crystal & symmetry & system & theory & result \\
\hline
(100) Tl$_2$BeSiTe$_4$ surface & #121 & 8.3 Å thick film & MS0 & electron affinity 4.88 eV \\
(10-10) ZnZr$_6$Sb$_2$ surface & #189 & 19.8 Å thick film & r²SCAN & surface energy 1.68 J/m² \\